First-principles data

| formula | space group | system | theory | remark | result |
|---|---|---|---|---|---|
| amorphous ternary oxide containing indium and gallium in a mole ratio of 1 to 5 | - | Ga atom (bonded to 4 O; 2.06 Å from the defect) at an O vacancy holding one H (charge +1; as H on metal; the missing O was bonded to 1 In and 2 Ga; nearest metals Ga at 1.9 Å, Ga at 2.1 Å, In at 2.2 Å, Ga at 3.6 Å and Ga at 3.6 Å) | HSE06 on r²SCAN geometries | such values missed their lab check; a learned potential made the glass; the sign means little, as η is near 1 | C_Q (e²qQ/h) of ⁷¹Ga -24.4 MHz |
| tetragonal zirconium trialuminide | I4/mmm, #139 | H<sub>i</sub>–V<sub>Zr</sub> pair, tetragonal D0₂₃ phase, Pearson symbol tI16 | RPBE + defect scattering theory | not checked against measurements | Δρ<sub>0</sub>,avg/c in the dilute limit 39.5 μΩ cm per at.% |
| amorphous InGaZnO_x (In/Ga/Zn molar ratio 3/1/2) | - | O atom (bonded to 1 Ga and 3 Zn; 3.91 Å from the defect) at an O vacancy (charge 0; the missing O was bonded to 3 In; nearest metals In at 1.9 Å, In at 1.9 Å, In at 2.3 Å, Zn at 3.5 Å and Zn at 3.5 Å) | r²SCAN | such values missed their lab check; a learned potential made the glass | C_Q(¹⁷O) -3.32 MHz; asymmetry parameter η of the electric field gradient tensor 0.69 |
| clean cubic TaN(100) in a distorted geometry | - | surface Ta atom (bonded to 5 N, and to S of the adsorbate; 0.6 Å below the adsorbate-free surface's top heavy atom) beside intact adsorbed MeSH, surface coverage 0.65 nm⁻² | RPBE ΔSCF on r²SCAN+rVV10 geometries | its lab check passed, but had no case like this; the thin slab distorts; the surface is metastable, as it has a lower form; the slab is probably too thin, so it may be 0.4 eV off; its calibration, in a metal, may not carry over | Ta 4f7/2 core-level binding energy (CLBE, Fermi-level reference, aligned to one measured peak) 23.75 eV |
| Mg adatom on Ta(110) | - | - | transition-state theory on RPBE with r²SCAN+rVV10's prefactor | the same calculation in r2SCAN+rVV10 missed its lab check on barriers; only a scale, as the barrier is under 3 kT | jump rate per path along the easiest diffusion direction at 250 °C 1.6e+11 s⁻¹; jump rate per path along the easiest diffusion direction at 400 °C 2.7e+11 s⁻¹ |
| diffusion of the pair of substitutional Sb and a vacancy on Si sites in bulk C11b MoSi2 | - | - | r²SCAN | not checked against measurements | E<sub>m</sub> 0.97 eV |
| cubic lithium aluminide | Fd-3m, #227 | rearranged defect that replaces one Al with N | LAK + defect scattering theory | not checked against measurements; may not be converged with the cell's size | specific residual resistivity (dilute limit) 364 μΩ cm per at.% |
| one Sr atom on suspended single-layer 1H-MoS<sub>2</sub> with one O substituting for S on the upper side | - | adsorbed from below | r²SCAN+rVV10 | the spin state depends on the k-mesh | Hirshfeld magnetic moment of Sr 0.02 Bohr magnetons; M<sub>tot</sub> 2 Bohr magnetons |
| fluorinated anatase TiO<sub>2</sub>(101) at 10.3 F/nm² | - | reaction Ti* + 4 F* + 4 H2(g) → Ti vacancy + TiH4(g) + 4 HF(g) at a top Ti atom (originally bonded to 4 O and 2 F), 1.16 nm^2 surface supercell | ωB97M-V//r²SCAN+rVV10 | r2SCAN+rVV10 missed its lab check on which materials etch | overall reaction energy per atom removed 12.06 eV |
| amorphous In-Ga-Zn oxide (In:Ga:Zn = 1:4:1) | - | O atom (bonded to 3 Ga; 3.35 Å from the defect) at an O vacancy holding one H (charge +1; as H on metal; the missing O was bonded to 1 In and 2 Ga; nearest metals Ga at 2.1 Å, In at 2.5 Å, Ga at 2.6 Å, Ga at 3.2 Å and Ga at 3.4 Å) | HSE06 on r²SCAN geometries | such values missed their lab check; a learned potential made the glass | C_Q(¹⁷O) 4.55 MHz |
| polar o-Hf<sub>0.75</sub>Zr<sub>0.25</sub>O<sub>2</sub> with 6.25% of the cations replaced by Mg and 3.12% of the O sites left vacant as compensation | - | zero stress, single Hf<sub>23</sub>Zr<sub>7</sub>Mg<sub>2</sub>O<sub>62</sub> SQS cell, homogeneous polarization switching with polar and spacer layers interchanged | r²SCAN+rVV10 | - | transition-state volume per cation 33.24 Å³; theoretical bandgap (at the transition state) 4.36 eV |
| c-indium sesquioxide | - | W<sub>In</sub>–O<sub>i</sub> pair, charge +1, C1 symmetry, local vibrational mode: the 2nd highest of 5 | r²SCAN | its lab check passed, but had no case like this | harmonic ¹⁶O → ¹⁸O isotope shift for the defect O atom -10.3 cm-1; harmonic mode shift Δν upon ¹⁸O labeling of one ¹⁶O site 2.39 Å away from the defect O -17.3 cm-1 |